Simulation summary

| Compound | Space group | Functional | Remark | Pugh's ductility index (B/G) | Longitudinal sound velocity [km s⁻¹] | Transverse speed of sound [km s⁻¹] | Debye-averaged speed of sound [km s⁻¹] | Debye temp. [K] | Minimal lattice thermal conductivity (k_min) [W m⁻¹ K⁻¹] |
|---|---|---|---|---|---|---|---|---|---|
| pyrite-type manganese diselenide | - | r²SCAN | - | 1.74 | 4.30 | 2.46 | 2.73 | 290 | 0.65 |
| Ba3YMg4 intermetallic | P4/mmm | r²SCAN | metallic, and in good metals electrons carry most of the heat | 1.52 | 3.46 | 2.05 | 2.27 | 202 | 0.37 |
| orthorhombic antimony trioxide | Pccn | r²SCAN | - | 0.98 | 3.17 | 2.08 | 2.28 | 264 | 0.61 |
| LaMgTe2 (lanthanum magnesium telluride) | Amm2 | r2SCAN+rVV10 | metallic, and in good metals electrons carry most of the heat | 1.82 | 3.73 | 2.10 | 2.34 | 223 | 0.45 |
| HfPdPtIn | F-43m | r²SCAN | metallic, and in good metals electrons carry most of the heat | 4.76 | 3.99 | 1.61 | 1.83 | 209 | 0.59 |
| TiCuGeAs | P4/nmm | r²SCAN | metallic, and in good metals electrons carry most of the heat | 1.75 | 5.54 | 3.16 | 3.51 | 422 | 1.1 |
| ordered ScMg0.25Zn0.75 | P4/mmm | r²SCAN | metallic, and in good metals electrons carry most of the heat | 1.65 | 5.46 | 3.16 | 3.51 | 386 | 0.90 |
| Ni6ZnIn intermetallic | P4/mmm | r²SCAN | metallic, and in good metals electrons carry most of the heat | 2.46 | 5.49 | 2.82 | 3.16 | 412 | 1.2 |
| Y4NiGa12 intermetallic | Im-3m | r²SCAN | metallic, and in good metals electrons carry most of the heat | 1.46 | 4.92 | 2.94 | 3.26 | 368 | 0.87 |
| Mn2PtCu | I-4m2 | r²SCAN | metallic, and in good metals electrons carry most of the heat | 2.06 | 4.65 | 2.52 | 2.82 | 350 | 0.94 |
| LuCoSi (lutetium cobalt silicide) | Pnma | r²SCAN | metallic, and in good metals electrons carry most of the heat | 1.58 | 4.93 | 2.89 | 3.20 | 381 | 0.95 |
| CaPd7Sb2 (calcium palladium antimonide) | I4/mmm | r²SCAN | metallic, and in good metals electrons carry most of the heat | 3.93 | 4.19 | 1.82 | 2.06 | 232 | 0.63 |
| Ag2Te2Se | P-1 | r2SCAN+rVV10 | metallic, and in good metals electrons carry most of the heat | 2.55 | 2.71 | 1.38 | 1.54 | 155 | 0.35 |
| Bi3IrS6 | P21/m | r2SCAN+rVV10 | - | 2.39 | 3.01 | 1.56 | 1.75 | 181 | 0.41 |
| Ta3W4 intermetallic | I4/mmm | r²SCAN | metallic, and in good metals electrons carry most of the heat | 2.34 | 4.78 | 2.49 | 2.79 | 325 | 0.83 |
| strontium hexafluorogermanate | R-3 | r²SCAN | - | 1.05 | 2.64 | 1.71 | 1.87 | 226 | 0.55 |
| SrNiP2O7 | P21/c | r2SCAN+U | - | 1.68 | 5.81 | 3.35 | 3.72 | 476 | 1.3 |
| TaCrP4 (tantalum chromium phosphide) | Cm | r²SCAN | metallic, and in good metals electrons carry most of the heat | 1.27 | 6.38 | 3.95 | 4.36 | 530 | 1.3 |
| ErCu4Ag intermetallic | F-43m | r²SCAN | metallic, and in good metals electrons carry most of the heat | 2.79 | 4.26 | 2.10 | 2.35 | 287 | 0.79 |
| BaSr4In | P4/mmm | r²SCAN | metallic, and in good metals electrons carry most of the heat | 1.34 | 2.93 | 1.79 | 1.98 | 160 | 0.27 |
| HfZrIr4Zn2 intermetallic | P4/mmm | r²SCAN | metallic, and in good metals electrons carry most of the heat | 2.44 | 4.72 | 2.43 | 2.72 | 325 | 0.86 |
| MgMnF4 (magnesium manganese fluoride) | C2/c | r2SCAN+U | - | 2.23 | 6.07 | 3.22 | 3.59 | 475 | 1.4 |
| Cu2PtO4 (copper platinum oxide) | C2/m | r²SCAN | - | 3.21 | 4.46 | 2.09 | 2.35 | 314 | 0.97 |
| Pd4CuInP (palladium copper indium phosphide) | P4/mmm | r²SCAN | metallic, and in good metals electrons carry most of the heat | 3.53 | 4.76 | 2.16 | 2.44 | 293 | 0.82 |
| VMoNi intermetallic | P4/nmm | r²SCAN | metallic, and in good metals electrons carry most of the heat | 2.42 | 6.51 | 3.36 | 3.76 | 475 | 1.3 |
| YPt2ZnAl intermetallic | I-4m2 | r²SCAN | metallic, and in good metals electrons carry most of the heat | 4.31 | 4.08 | 1.72 | 1.94 | 220 | 0.60 |
| Ba7Sb4O | C2/m | r2SCAN+rVV10 | - | 2.09 | 2.93 | 1.59 | 1.77 | 152 | 0.28 |
| EuCo2Al9 intermetallic | P6/mmm | r²SCAN | metallic, and in good metals electrons carry most of the heat | 1.40 | 6.59 | 3.99 | 4.41 | 509 | 1.2 |
| Sc3Co2Pt intermetallic | P4/mmm | r²SCAN | metallic, and in good metals electrons carry most of the heat | 1.79 | 5.17 | 2.93 | 3.25 | 382 | 0.95 |
| TaFeAs (tantalum iron arsenide) | F-43m | r²SCAN | - | 1.93 | 5.61 | 3.10 | 3.46 | 416 | 1.1 |
| Mg2FeV3O11 (magnesium iron vanadium oxide) | P-1 | r2SCAN+U | - | 2.76 | 7.28 | 3.60 | 4.04 | 524 | 1.5 |
| HfNi5P | P4/mmm | r²SCAN | metallic, and in good metals electrons carry most of the heat | 2.95 | 5.43 | 2.62 | 2.95 | 381 | 1.1 |